Simulation summary

| compound | space group | case | method | remark | surface energy [J/m²] |
|---|---|---|---|---|---|
| Ga3AlIn2N6 | P31m | (10-10) surface, 4.9 Å film | optB88-vdW | doubtful: it includes the strain energy of another functional's geometry | 1.78 |
| Bi2Sb2Se3Te3 | C2/m | (010) surface, 8.4 Å film | MACE-MPA-0 (machine-learned potential) | - | 0.26 |
| ordered Si0.5Sn0.25Ge0.25(1 1 0) surface | P4/mmm | film thickness 13.6 Å | GGA-PBE | - | 0.35 |
| InGa2P3(0 1 0) surface | Imm2 | film thickness 11.8 Å | GGA-PBE | doubtful: it includes the strain energy of another functional's geometry | 0.70 |